SevenNet-0 (machine-learned potential) gives W3Mo2C5 in Cm (-0.75% biaxial strain in the (100) plane) an atomic volume of 10 Å^3/atom.
revPBE predicts that FeNiO2 in C2/m (+1% biaxial strain in the (100) plane) has a calculated VBM–CBM gap of 0.0 eV.
PET-OMAD-S (machine-learned potential) predicts that In2GaAlN4 in P3m1 (+1% biaxial strain in the (11-20) plane) has a strain energy of 2.412 meV atom⁻¹ and a mean in-plane stress (negative in compression) of 2.897 GPa.
DFT (LDA) predicts that In2AlB3N6 in P3m1 has a heat of formation of -0.2 eV atom⁻¹.
HSE06@PBE gives In3GaTe4 in Cm a calculated VBM–CBM gap of 0.2 eV.
PBE+D3(BJ) predicts that SnSeTe in P3m1 (at 2 GPa) has a unit-cell edge length a of 4.086 Å, a cell parameter along the c axis of 5.439 Å, a density ρ of 6.870 g/cc and a mean NN distance of 2.874 Å.
DFT-PBEsol gives Sc2GaAlO6 in R3 (on the lattice of In2GaAlO6) an isotropic shear modulus μ (Hill approximation) of 81.78 GPa, a VRH-averaged elastic modulus E of 209.9 GPa, a c11 of 298.3 GPa, a c12 of 120.6 GPa and a c13 of 91.13 GPa.
SevenNet-l3i5 (machine-learned potential) gives InBSb2 in R3m a lowest zone-center optical phonon frequency (negative if imaginary) of 49.23 cm⁻¹.
DFT-PBE gives Ti2HfCN2 in P3m1 a near-Fermi-level density of states (DOS, window half-width ≈ 0.2 eV) of 0.363 states/eV per atom.
CHGNet 0.3.0 (machine-learned potential) predicts that Na2FBr in Pmmn has an atomic volume of 21 Å^3/atom.
PBE+U predicts that Ca3Mn2TiO8 in P1 has a highest spin moment of any atom of 3.880 μB.
r²SCAN+rVV10 gives SnTe2 in P63mc (remark: doubtful) a near-Fermi-level density of states (DOS, window half-width ≈ 0.2 eV) of 0.331 states/eV per atom.